At the RPBE level, Mo GB diffusion in bcc W (along the Σ3(111)[11̄0] STGB) (remark: the same calculation in r2SCAN missed its lab check) shows a segregation energy from the energetically most favorable site in bulk tungsten (negative if exothermic) of -0.11 eV.